{"compound": "monoclinic ordered Sb2Se0.5Te2.5", "space_group": "Cm, No. 8", "method": "r2SCAN meta-GGA", "remark": "doubtful: it includes the strain energy of another functional's geometry", "ΔHf [eV atom⁻¹]": -0.09}
{"compound": "ScInN2", "space_group": "R-3m", "system": "+3% uniaxial strain along [0001], other dimensions held", "method": "r2SCAN meta-GGA", "remark": "without LO-TO splitting", "highest optical phonon frequency at Γ [cm^-1]": 577}
{"compound": "tetragonal Li2BC2", "space_group": "I4/mmm, No. 139", "method": "SevenNet-l3i5 (machine-learned potential)", "C44 [GPa]": 10.61, "Voigt-Reuss-Hill Poisson ratio ν_VRH": 0.327}
{"compound": "HfGeO4", "space_group": "I-4m2", "method": "DFT (PBE)", "remark": "doubtful: it includes the strain energy of another functional's geometry", "ΔHf [eV atom⁻¹]": -2.50}
{"compound": "Pb3SnTe4", "space_group": "P4/mmm", "system": "+2.4% biaxial strain in the (001) plane", "method": "DFT (PBE)", "perpendicular strain ε⊥ along the (001) normal [%]": -0.164}
{"compound": "triclinic ZnV2P4O14", "space_group": "P-1, No. 2", "method": "PBEsol+U", "net magnetic moment μ [Bohr magnetons per atom]": 0.19}
{"compound": "TaNb3As2Sb2", "space_group": "Cm", "method": "DFT (PBE)", "cell volume per atom [Å3/atom]": 19.6}
{"compound": "rhombohedral ordered AlTe0.5Se0.5", "space_group": "R3m, No. 160", "method": "r2SCAN meta-GGA", "electron effective mass m* [m_0]": 0.37}
{"compound": "HfMoN2", "space_group": "P-6m2", "system": "-3% uniaxial strain along [1-100], other dimensions held", "method": "DFT (PBE)", "D(E) averaged from about 0.2 eV below to about 0.2 eV above EF [states/eV per atom]": 0.257, "mean carrier speed at the Fermi energy [10⁵ m/s]": 2.815, "strain energy per atom [meV/atom]": 16.73, "σ (uniaxial, tension positive) [GPa]": -16.61}
{"compound": "rhombohedral Zn2SnGeO6", "space_group": "R3, No. 146", "system": "-1% [0001] uniaxial strain", "method": "DFT-LDA", "electron effective mass m* [m_0]": 0.22}
{"compound": "orthorhombic Fe-Pt-Pd-Ni compound FePtPdNi", "space_group": "Pmmm, No. 47", "system": "-1% [001] uniaxial strain", "method": "EAM (force field)", "strain energy per atom [meV/atom]": 0.360, "σ (uniaxial, tension positive) [GPa]": -0.881}
{"compound": "Pb3Ga8", "space_group": "Immm", "method": "DFT (PBEsol)", "cell volume per atom [Å3/atom]": 21.9}